Calculated properties

Crystal  Space group  System  Theory  Remark  Result
GeO2 on Ge(001)  -  mean line of the regular O atoms inside the amorphous GeO2 in a stack  HSE06 ΔSCF  one small model of the interface  O 1s core-electron binding energy (CEBE) from the Ge VBM, anchored to one measured line 531.34 eV
amorphous HfO2 surface bearing 6.7 OH groups per nm²  -  inhibitor layer of hexanethiol (bound by HexSH + OH* → C6H13S* + H2O), 1.19 nm² cell  HSE06-D3(BJ)//r²SCAN+rVV10  r2SCAN+rVV10 missed its lab check on layers' densities and losses; one patch of a glass that a learned potential made; the full layer is unfavourable at 200 °C and 100 Pa  reaction energy per molecule for raising the grafting density from 3.3 to 4.2 nm⁻² -0.14 eV; reaction energy per molecule for raising the grafting density from 4.2 to 5 nm⁻² 0.37 eV
organosilicate glass (SiCOH) in porous form (methyl:Si = 2:3, cell formula Si27C18O45H54)  -  one Ne atom, at one cell's bottleneck, centred 2.72 Å from the nearest atom of the undisturbed glass, closest contact Ne to H 2.74 Å  PBE0-D3(BJ) on r²SCAN+rVV10 geometries  not checked against measurements; the glass is a bond-switching model; the top is approximate, as no saddle converged  gas permeation barrier, taken as the maximum insertion energy along the easiest path through the glass with respect to the free gas -0.03 eV; diffusion barrier (highest point on the lowest-barrier path through the glass, relative to the lowest-energy site) 0.02 eV
gas-phase dissociative ionization e⁻ + AlMe2(iBu) → AlMe2 + iBu⁺ (rearranged) + 2 e⁻  -  -  B2GP-PLYP-D3(BJ)//ωB97X-D3(BJ)  not checked against measurements  minimum energy thermochemically required for the reaction at 0 K 9.76 eV
amorphous Al2O3 surface bearing 7.2 OH groups per nm²  -  reaction Mo(C6H6)2 → Mo(C6H6)* + C6H6, 1.11 nm² cell  optB88-vdW//r²SCAN+rVV10  not checked against measurements; a structure isn't fully relaxed; one patch of a glass that a learned potential made; other bonds change too; the slab has a lower form  net reaction energy with reactants and products at infinite separation 0.74 eV
Zr(NEtMe)4 adsorbed on amorphous InGaZnO4 with 6.9 OH per nm²  -  coverage 0.43 per nm², reacted: ZrC12H33N4 (with H from the surface, on Ga and O)  r²SCAN+rVV10  not checked against measurements; one small patch, and a learned potential made the glass; the surface is metastable, as it has a lower form; other products may be lower  adsorption energy of the reacted state relative to the gas-phase molecule (negative if exothermic) -3.72 eV
amorphous multicomponent oxide with In, Ga and Zn cations in a mole ratio of 5:1:3  -  H atom (neighbours Ga at 1.61 Å (which has 4 O), Zn at 1.78 Å (3 O); nearest O at 2.26 and 2.57 Å) at an O vacancy holding one H (charge -1; as H on metal; the missing O was bonded to 1 Ga and 2 Zn; nearest metals In at 1.6 Å, In at 1.8 Å, Zn at 1.9 Å, Zn at 3.5 Å and In at 3.6 Å)  LAK on r²SCAN geometries  such values missed their lab check, which had only other elements; a learned potential made the glass; it may ionize in a larger cell; metals trap two of the electrons, and in HSE06 such forms are almost never as stable as charge +1  nuclear quadrupole coupling constant C_Q of ²H 0.083 MHz; EFG asymmetry parameter η 0.25
[-111] symmetric tilt GB Σ13(431) of bcc-Fe  -  -  RPBE  not checked against measurements; the boundary has opposed moments; the cleaved cell has opposed moments  work of separation, W_sep 3.28 J/m^2
180° polarization domain wall on (31-40) in wurtzite-structure CdSe  -  an IDB* with a kink every 3½ cells, whose step moves those kinks  r²SCAN+rVV10  this method missed its lab check  expansion across the domain wall 12 pm
substrate-free ZrO2 film 6 cation layers thick, cut parallel to the (010) plane of the monoclinic P21/c crystal  -  with 1 H2O taken up on each face per 27 Å² cell  r²SCAN on r²SCAN+rVV10 geometries  not checked against measurements  energy measured from the monoclinic (P21/c) bulk and a reservoir of free H2O at 0 K 173.4 meV per cation
Hf2Si  No. 140  Si-on-Hf antisite defect (SiHf)  RPBE + defect scattering theory  not checked against measurements  average residual resistivity per at.% over crystal directions, dilute limit 26.8 μΩ cm per at.%
thermal ALD of Ni2Si on Ni-terminated δ-Ni2Si(100) (axes b < a < c) from Ni(CH2CHCH2)2, then SiHCl3, then H2  -  doses: 10 Pa for 2 s then 100 Pa for 10 s then 100 Pa for 10 s, with 5 s purges  a mean-field microkinetic model on optB88-vdW//rev-vdW-DF2 (worse than guessing on published processes)  this model missed its lab check; growth from the precursor alone may be false; the precursor already loosens a ligand as it lands; the model has no sink for the precursor's carbon, so any that stays limits growth; unlimited, CVD-like growth from an endless supply of gas, off the film's composition, with solid C favoured  net Ni growth per cycle at 300 °C 1500 atoms/nm²; net Si growth per cycle at 300 °C 7.0 atoms/nm²; net Ni growth per cycle at 400 °C 170000 atoms/nm²; net Si growth per cycle at 400 °C 98 atoms/nm²
amorphous In2O3 (a-In2O3)  -  In atom (bonded to 5 O; 3.58 Å from the defect) at an O vacancy holding two H (charge +2; as one H on metal and a hydroxyl; the missing O was bonded to 4 In; nearest metals In at 2.1 Å, In at 2.5 Å, In at 2.8 Å, In at 2.9 Å and In at 3.5 Å)  HSE06 on r²SCAN geometries  such values missed their lab check, which had only other elements; a learned potential made the glass; the sign means little, as η is near 1  ¹¹⁵In C_Q 173 MHz
rutile-phase TiO2 containing 4 F in place of O and 1 vacant Ti site per 16 formula units  -  lowest arrangement found, stress-free, space group P1, the ideal rutile cell's axes a ≤ b  LDA  not checked against measurements; the cell is polar, so this may be a frozen ferroelectric's response; undoped rutile TiO2 comes out much too soft; includes local shifts around the defects  ionic polarisation (point-charge model, formal valences) 7.6 μC cm⁻²
HF adsorbed on Co(0001), with a full layer of H in fcc hollows  -  coverage 1.19 per nm², intact  r²SCAN+rVV10  -  slab deformation energy 0.00 eV; E_def(adsorbate) 0.01 eV; interaction energy of the strained adsorbate and surface in the distortion/interaction analysis -0.16 eV; non-local dispersion part of the adsorption energy -0.06 eV; ΔZPVE upon adsorption 0.01 eV; highest-frequency harmonic mode of the adsorbate 3929 cm⁻¹
CH3C(CH3)O adsorbed on N/Ti-terminated TiN(100)  -  -  r²SCAN+rVV10//rev-vdW-DF2  the same calculation in rev-vdW-DF2 missed its lab check  adsorption energy (negative values indicate binding) -1.32 eV; formation energy (gas-phase references: CH4, H2O, H2) 1.92 eV